[r²SCAN] In6TeO12(10-11) slab [No. 148], terminated by InO2 over In: position of filled surface states above the valence band edge = 0.83 eV, half the trace of the surface stress tensor (tensile positive) = -0.9 N/m